When MgZn2O3 (space group I-4m2) is calculated with rigid-ion Morse (force field), the mean atomic volume is 11.8 Å³/atom.